transition-state theory with Eckart tunneling on CCSD(T)//ωB97X-D3(BJ) gives the gas-phase ligand exchange WOCl4 + AlH(CH3)2 → WH(O)Cl3 + Al(CH3)2Cl (remark: not checked against measurements; in ωB97M-V at 300 °C it's limited by collisions, so only an upper bound; one step's saddle wasn't found in DFT; overstated, as the saddle lies below the reactants; its basis overbinds saddles with such heavy atoms, so the barrier is probably too low) a log10 of the high-pressure-limit rate constant (cm³ molecule⁻¹ s⁻¹) at 100 °C of -9.5, a log10 of the high-pressure-limit rate constant (cm³ molecule⁻¹ s⁻¹) at 200 °C of -9.5, a log10 of the high-pressure-limit rate constant (cm³ molecule⁻¹ s⁻¹) at 300 °C of -9.4 and a log10 of the high-pressure-limit rate constant (cm³ molecule⁻¹ s⁻¹) at 400 °C of -9.4.
transition-state theory with Eckart tunneling on PW6B95-D3(BJ)//ωB97X-D3(BJ) predicts that the gas-phase insertion reaction of SiH2 with SiH(CH3)3 giving CH3SiH2SiH(CH3)CH3 (remark: the same calculation in ωB97M-V missed its lab check on rates; may be far slower at low pressure) has a log10 of the high-pressure-limit rate constant (cm³ molecule⁻¹ s⁻¹) at 100 °C of -18.2, a log10 of the high-pressure-limit rate constant (cm³ molecule⁻¹ s⁻¹) at 200 °C of -17.3, a log10 of the high-pressure-limit rate constant (cm³ molecule⁻¹ s⁻¹) at 300 °C of -16.7 and a log10 of the high-pressure-limit rate constant (cm³ molecule⁻¹ s⁻¹) at 400 °C of -16.2.
transition-state theory with Eckart tunneling on r²SCAN-D4//ωB97X-D3(BJ) predicts that the gas-phase ligand exchange Ti(CH3)Cl3 + BH3 → TiHCl3 + BH2CH3 (remark: not checked against measurements; part of the path wasn't followed, so the barrier may be higher; overstated, as the saddle lies below the reactants; the pair may be trapped as a complex) has a log10 of the high-pressure-limit rate constant (cm³ molecule⁻¹ s⁻¹) at 100 °C of -13.2, a log10 of the high-pressure-limit rate constant (cm³ molecule⁻¹ s⁻¹) at 200 °C of -13.0, a log10 of the high-pressure-limit rate constant (cm³ molecule⁻¹ s⁻¹) at 300 °C of -12.9 and a log10 of the high-pressure-limit rate constant (cm³ molecule⁻¹ s⁻¹) at 400 °C of -12.8.
transition-state theory with Eckart tunneling on PW6B95-D3(BJ)//ωB97X-D3(BJ) predicts that the abstraction reaction SiH3N(CH3)2 + CH3 → SiH2N(CH3)2 + CH4 in the gas phase has a log10 of the high-pressure-limit rate constant (cm³ molecule⁻¹ s⁻¹) at 100 °C of -15.0, a log10 of the high-pressure-limit rate constant (cm³ molecule⁻¹ s⁻¹) at 200 °C of -14.5, a log10 of the high-pressure-limit rate constant (cm³ molecule⁻¹ s⁻¹) at 300 °C of -14.1 and a log10 of the high-pressure-limit rate constant (cm³ molecule⁻¹ s⁻¹) at 400 °C of -13.8.